Q: What does r2SCAN on r2SCAN+rVV10 geometries give for the reaction Nb-O + NH3 → Nb-NH2 + H-O of one molecule with one Nb-O bond in amorphous-phase Nb$_2$O$_5$ (at one 2.05 Å bond picked as typical, with the attacked Nb bonded to 7 O, and the leaving O to 2 Nb at an angle of 110° to the bond) (remark: the same calculation in r2SCAN+rVV10 missed its lab check on reaction energies; a learned potential made the glass; other bonds change too; the search is unsure in glasses with a metal; the attacked bond doesn't fully break)?
A: The reaction energy (from the free gas and the empty glass, negative if favourable) is 0.52 eV.

Q: What does HSE06 ΔSCF on r2SCAN geometries give for the ($\mathrm{Ge_{Ga}}$–$\mathrm{Sc_{Ga}}$) defect complex in alpha-gallium nitride (charge +1, atom: Sc with 4 N at 2.05 to 2.10 Å, part of the defect) (remark: such values missed their lab check, which had only other elements)?
A: The core-level Sc 2p binding-energy shift (relative to Sc on Ga's site at charge 0) is 0.52 eV.

Task: estimate the rev-vdW-DF2 result for the reaction MoF3* → MoF2* + F* on Si-terminated hexagonal MoSi2(10-11) (remark: this method missed its lab check; the surface itself rearranges; a bond is so stretched that an adsorbate may be little more than its pieces; the saddle has no imaginary mode on a rigid slab; the path may not begin at the reactant's pose).
Answer: activation barrier from the adsorbed reactant 0.17 eV

Q: What does r2SCAN+rVV10 on rev-vdW-DF2 geometries give for an ordered monolayer of the alkyne C14H26 (R-C≡CH → RCC* + ½ H2, R = dodecyl) on clean Ni(111) (3.85 molecules per nm², 1 per cell) (remark: not checked against measurements; uncertain by about 0.2 μB)?
A: The change in the ferromagnetic slab's spin moment on coating is -1.1 μB per molecule.

Q: What does rev-vdW-DF2//r2SCAN+rVV10 give for the reaction Cu* + Cl* + NH3(g) → Cu(NH2)* + HCl(g) at a top Cu atom (originally bonded to 4 Cl) on CuCl$_2$(001) surface (1.67 nm² cell) (remark: not checked against measurements; a lower magnetic state may exist; its electronic state is in doubt)?
A: The reaction energy of the ligand's uptake is 0.44 eV.

Q: What does rev-vdW-DF2 give for the band of the symmetric C-H stretch of CH2 bonded to two C (mixed with the C-H stretch of CH bonded to two C and Ir; the higher in wavenumber of 2 such; 2 modes per cell) at the reacting site after the step O-H* + Ir(EtCp)(cod) → O-Ir(cod)* + EtCpH (cod = 1,5-cyclooctadiene) on α-cristobalite SiO$_2$(101) surface with 4.9 single silanol groups per nm² (1.6 nm² cell) (remark: the product may have lower forms)?
A: The mean length of the stretching bonds is 1.103 Å.

Q: What does ωB97X-D3(BJ) give for the gas-phase ligand-exchange reaction Rh(CH$_2$CHCH$_2$)$_3$ + TiCl$_4$ → Rh(CH$_2$CHCH$_2$)$_2$Cl + Ti(CH$_2$CHCH$_2$)Cl$_3$?
A: The transition-state entropy at 298 K and 1 bar (relative to the separated reactants, singlet path, step 1 of 2) is -190.2 J/(mol K) and the zero-point contribution to the transition-state enthalpy (relative to the separated reactants, singlet path, step 1 of 2) is 4.7 kJ/mol.

Task: estimate the transition-state theory with Eckart tunneling on ωB97M-V//ωB97X-D3(BJ) result for the gas-phase ligand-exchange reaction Rh(CH$_3$)F$_5$ + Al(CH$_3$)$_3$ → Rh(CH$_3$)$_2$F$_4$ + Al(CH$_3$)$_2$F (remark: not checked against measurements; in ωB97M-V at 300 °C it's limited by collisions, so only an upper bound; a species has a lower, rearranged form; needs a change of spin, so may be far slower; a far lower saddle may exist; overstated, as the saddle lies below the reactants; the pair may be trapped as a complex; a path in another spin may be far faster; a species is a high-lying quartet, not what would really form).
Answer: log10 of the reaction probability per collision (100 °C, quartet path, high-pressure limit) 0.0, log10 of the reaction probability per collision (200 °C, quartet path, high-pressure limit) 0.0, log10 of the reaction probability per collision (300 °C, quartet path, high-pressure limit) 0.0 and log10 of the reaction probability per collision (400 °C, quartet path, high-pressure limit) 0.0